{"formula": "Sr₂CeThN₄", "sg": "P2/m", "xc": "r2SCAN + spin-orbit coupling", "valence spin splitting [meV]": 0.00, "valence spin splitting coefficient α [eV Å]": 0.00, "conduction spin splitting [meV]": 0.00, "conduction spin splitting coefficient α [eV Å]": 0.00}
{"formula": "KPaAs2", "sg": "R-3m", "xc": "r2SCAN + spin-orbit coupling", "valence spin splitting [meV]": 0.00, "valence spin splitting coefficient α [eV Å]": 0.00, "conduction spin splitting [meV]": 0.00, "conduction spin splitting coefficient α [eV Å]": 0.00}
{"formula": "protactinium(V) fluoride", "sg": "I4/m", "xc": "r2SCAN + spin-orbit coupling", "valence spin splitting [meV]": 0.00, "valence spin splitting coefficient α [eV Å]": 0.00, "conduction spin splitting [meV]": 0.00, "conduction spin splitting coefficient α [eV Å]": 0.00}
{"formula": "CaPbGeO₅", "sg": "C2/c", "xc": "r2SCAN + spin-orbit coupling", "valence spin splitting [meV]": 0.00, "valence spin splitting coefficient α [eV Å]": 0.00, "conduction spin splitting [meV]": 0.00, "conduction spin splitting coefficient α [eV Å]": 0.00}